DFT results

Crystal	Symmetry	Case	Functional	Remark	Result
InSiTe$_{3}$	#162	-	r²SCAN+rVV10	-	lattice constant a 7.086 Å; lattice constant c 7.219 Å
Nb$_{4}$V$_{3}$C$_{2}$N$_{5}$	#44	tantalum substituting for niobium (site 3 of 4), 25% Ta substitution	DFT-PBEsol	-	lattice constant a 3.027 Å; lattice constant b 4.302 Å; lattice constant c 21.21 Å; mean distance from the doped site to its 6 nearest neighbours 2.161 Å; change in volume per atom -0.002 %
intermetallic TaPtCu$_{4}$	#216	palladium substituting for copper, 1 out of 16	DFT-r2SCAN	-	lattice constant a 6.774 Å; mean distance from the doped site to its 6 nearest neighbours 2.454 Å; change in volume per atom 1.490 %
NiTa2F12	P-1	-	r²SCAN+rVV10	-	lattice constant a 4.928 Å; lattice constant b 5.335 Å; lattice constant c 8.636 Å; density 5.570 g/cm³; mean distance to the nearest neighbour 1.908 Å; mean spacing of the layers 8.242 Å
TiMnFe$_{2}$Ir$_{2}$Al$_{2}$	#115	-	DFT-PBEsol	-	lattice constant a 4.152 Å; lattice constant c 5.862 Å
MnPbTeO$_{6}$	#149	fluorine substituting for oxygen, 16.7% F substitution	DFT-HSE06	not the ground state	lattice constant a 5.207 Å; lattice constant c 5.427 Å; mean distance from the doped site to its 2 nearest neighbours 2.190 Å; change in volume per atom 6.035 %
LaYGa2	P4/mmm	-	DFT-r2SCAN	-	lattice constant a 3.671 Å; lattice constant c 7.318 Å
copper nickel iridium sulfide CuNiIrS$_{4}$	#74	aluminum substituting for iridium, 1 out of 4	DFT-r2SCAN	-	lattice constant a 6.846 Å; lattice constant b 6.903 Å; lattice constant c 9.660 Å; mean distance from the doped site to its 6 nearest neighbours 2.365 Å; change in volume per atom -0.132 %
intermetallic Y$_{4}$Sc$_{3}$	#139	-	DFT-PBEsol	-	lattice constant a 3.419 Å; lattice constant c 33.11 Å; density 4.209 g/cm³; mean distance to the nearest neighbour 3.312 Å; shortest distance between two atoms 3.199 Å
scandium niobium boride ScNbB$_{3}$	#63	-	DFT-r2SCAN	-	lattice constant a 3.425 Å; lattice constant b 19.66 Å; lattice constant c 3.125 Å; density 5.377 g/cm³; mean distance to the nearest neighbour 2.076 Å; shortest distance between two atoms 1.799 Å
Ti2MoSb	P4/mmm	-	DFT-r2SCAN	-	lattice constant a 3.444 Å; lattice constant c 5.823 Å; density 7.537 g/cm³; mean distance to the nearest neighbour 2.798 Å; shortest distance between two atoms 2.757 Å
Ga$_{6}$AlP$_{5}$As$_{2}$	#8	-	DFT-HSE06	-	lattice constant a 12.96 Å; lattice constant b 3.910 Å; lattice constant c 11.72 Å
Mg3La3Au2In	P31m	Zn substituting for Mg, 1 in 9	DFT-r2SCAN	-	lattice constant a 7.728 Å; lattice constant c 4.539 Å; mean distance from the doped site to its 12 nearest neighbours 3.277 Å; change in volume per atom -1.024 %
NaIBr$_{3}$	#2	-	DFT-PBEsol	-	lattice constant a 6.125 Å; lattice constant b 7.497 Å; lattice constant c 8.516 Å
CsCl-type CoGa	-	palladium substituting for cobalt, 1 out of 16	DFT-r2SCAN	-	lattice constant a 2.871 Å; mean distance from the doped site to its 8 nearest neighbours 2.565 Å
MgZnSe2	Pmn21	-	DFT-r2SCAN	-	lattice constant a 4.097 Å; lattice constant b 8.234 Å; lattice constant c 5.803 Å
Fe5Si	P2/m	-	DFT-PBEsol	-	lattice constant a 3.875 Å; lattice constant b 2.803 Å; lattice constant c 6.159 Å; density 8.037 g/cm³; mean distance to the nearest neighbour 2.391 Å; mean distance from Si to its 14 nearest neighbours 2.552 Å
intermetallic Ta$_{2}$Mo$_{3}$	#123	-	DFT-r2SCAN	-	lattice constant a 3.201 Å; lattice constant c 16.05 Å; density 13.12 g/cm³; mean distance to the nearest neighbour 2.764 Å; shortest distance between two atoms 2.740 Å
intermetallic CoCu$_{2}$	#139	iron substituting for copper, 5.56% Fe substitution	DFT-PBEsol	-	lattice constant a 2.466 Å; lattice constant c 10.88 Å; mean distance from the doped site to its 12 nearest neighbours 2.498 Å; change in volume per atom -0.054 %
intermetallic SrHg$_{3}$	#194	sodium substituting for strontium, 1 out of 6	DFT-r2SCAN	-	lattice constant a 6.927 Å; lattice constant c 5.177 Å; mean distance from the doped site to its 12 nearest neighbours 3.296 Å; change in volume per atom -1.806 %
titanium indium nitride Ti$_{3}$InN	#166	boron substituting for nitrogen, 1 out of 7	DFT-r2SCAN	-	lattice constant a 5.939 Å; lattice constant c 7.272 Å; mean distance from the doped site to its 6 nearest neighbours 2.161 Å; change in volume per atom 1.214 %
post-perovskite magnesium metagermanate	-	iron substituting for germanium, 8.33% Fe substitution	DFT-PBEsol	-	lattice constant a 2.820 Å; lattice constant b 9.346 Å; lattice constant c 6.938 Å; mean distance from the doped site to its 6 nearest neighbours 1.889 Å; change in volume per atom -0.380 %
niobium tungsten molybdenum carbide Nb$_{2}$W$_{3}$MoC$_{6}$	#25	phosphorus substituting for carbon (site 4 of 6), 16.7% P substitution	DFT-r2SCAN	-	lattice constant a 2.892 Å; lattice constant b 3.014 Å; lattice constant c 15.79 Å; mean distance from the doped site to its 6 nearest neighbours 2.440 Å; change in volume per atom 6.545 %
Zn$_{4}$SeTe$_{3}$	#215	phosphorus substituting for selenium, 1 out of 4	DFT-r2SCAN	-	lattice constant a 5.982 Å; mean distance from the doped site to its 4 nearest neighbours 2.324 Å; change in volume per atom -1.107 %